Simulation summary

CeS7Sr3 [Imm2, no. 44] | r²SCAN+rVV10 | mean electron effective mass: 26.00 m_e
AgBr4Sb [C2/c, no. 15] | r²SCAN+rVV10 | mean electron effective mass: 1.70 m_e
Cl3FU [C2/m, no. 12] | r²SCAN+rVV10 | mean electron effective mass: 9.00 m_e
O20PaTh9 [P-1, no. 2] | DFT (r2SCAN) | mean electron effective mass: 13.00 m_e
Ag2Cl6Sn [R-3, no. 148] | r²SCAN+rVV10 | mean electron effective mass: 0.71 m_e
Al2O3 [P21/c, no. 14] | DFT (r2SCAN) | mean electron effective mass: 0.40 m_e
beta-GaSe [P63/mmc] | r²SCAN+rVV10 | mean electron effective mass: 0.33 m_e; vs expt.: electron mass = 1.6 m_e (hexagonal, along c)
Rb2SSe2Zn2 [C2/m, no. 12] | r²SCAN+rVV10 | mean electron effective mass: 0.25 m_e
C9H6IN [P21/c, no. 14] | r²SCAN+rVV10 | mean electron effective mass: 3.00 m_e
O8PuS2Tl [C2/m, no. 12] | DFT (r2SCAN) | mean electron effective mass: 14.00 m_e
CaO3Ti [Cmcm, no. 63] | DFT (r2SCAN) | mean electron effective mass: 0.79 m_e
LaInGeS4 [P21] | r²SCAN+rVV10 | mean electron effective mass: 0.94 m_e
Ag3C2O6 [P-1, no. 2] | r²SCAN+rVV10 | mean electron effective mass: 1.20 m_e
SnTeO4 [Pnc2] | DFT (r2SCAN) | mean electron effective mass: 0.41 m_e
ClLaS [P4/nmm, no. 129] | r²SCAN+rVV10 | mean electron effective mass: 1.60 m_e
Ag2AlF5 [Cmcm] | DFT (r2SCAN) | mean electron effective mass: 0.66 m_e
Ag8F6S [R-3, no. 148] | DFT (r2SCAN) | mean electron effective mass: 0.40 m_e
C12H32Au2Cl8N2O6 [P-1] | r²SCAN+rVV10 | mean electron effective mass: 2.40 m_e
Ca2Ga2O2Se3 [P-3m1, no. 164] | r²SCAN+rVV10 | mean electron effective mass: 0.20 m_e
DyF5Sr [C2/c, no. 15] | DFT (r2SCAN) | mean electron effective mass: 0.83 m_e
BiCl8Fe2 [C2/m, no. 12] | r²SCAN+U+rVV10 | mean electron effective mass: 6.70 m_e
Nd2O4SeSi [Pbcm, no. 57] | DFT (r2SCAN) | mean electron effective mass: 1.40 m_e
CuO4Pr2 [Cmce, no. 64] | DFT (r2SCAN) | mean electron effective mass: 1.80 m_e
F6LiNaSi [P312, no. 149] | DFT (r2SCAN) | mean electron effective mass: 0.62 m_e
AlCdSbTe [R3m, no. 160] | r²SCAN+rVV10 | mean electron effective mass: 0.11 m_e
In(TeO3)Cl [P21/c] | r²SCAN+rVV10 | mean electron effective mass: 1.00 m_e
Rb2BaO2 [P-3m1] | r²SCAN+rVV10 | mean electron effective mass: 0.46 m_e
CsLaO8W2 [C2/c, no. 15] | DFT (r2SCAN) | mean electron effective mass: 3.90 m_e
AuBaLaO3 [Cmcm, no. 63] | DFT (r2SCAN) | mean electron effective mass: 1.00 m_e
AgF6Fr2Ga [Fm-3m, no. 225] | DFT (r2SCAN) | mean electron effective mass: 0.43 m_e
MnO24P6Ti3V2 [R3, no. 146] | r²SCAN+U | mean electron effective mass: 14.00 m_e
CsMnScCl6 [P312] | r²SCAN+U+rVV10 | mean electron effective mass: 19.00 m_e